We ran ωB97X-D3(BJ) on gaseous IrFCl3 (name: trichlorofluoroiridium) and found that its Ir-F internuclear distance is 1.867 Å, its shortest distance from the central iridium atom to a ligand chlorine atom is 2.188 Å, its maximum centre-to-ligand Ir–Cl distance is 2.208 Å, its smallest chlorine–iridium–chlorine angle is 92 deg, its ∠(Cl–Ir–Cl)_max is 176 deg and its min ∠Cl-Ir-F is 88 deg. When the prereaction complex for the ligand exchange IrF₆(g) + AlH₃(g) → IrHF₅(g) + AlH₂F(g) (quartet PES) is calculated with ωB97X-D3(BJ) (remark: a structure keeps a stray imaginary mode), the Ir-F bond length (bond that breaks during the reaction) is 2.01 Å, the Ir-F Mayer bond order (bond broken by the reaction) is 0.44, the Al-H bond length (bond that breaks during the reaction) is 1.56 Å, the Al-H Mayer bond order (bond broken by the reaction) is 0.97, the Ir-H bond distance (bond that forms during the reaction) is 3.94 Å and the Mayer bond order for the iridium–hydrogen bond established in the course of the reaction is 0.00.